DFT results

Ir2AsPS2 in P21 by r2SCAN => net magnetization 0.00 Bohr magnetons per atom